monoclinic HfO2(-111) hydroxylated to 2.3 OH/nm² at terminal sites and 2.3 OH/nm² at bridging sites, reaction OH* + BuSH → SBu* + H2O (BuSH = butanethiol), A = 1.31 nm² per cell | ωB97M-V//r2SCAN+rVV10 (remark: r2SCAN+rVV10 missed its lab check on barriers; a lower path may exist) | activation energy Ea referenced to the adsorbed state 0.48 eV | saddle-point energy relative to the isolated reactants -0.79 eV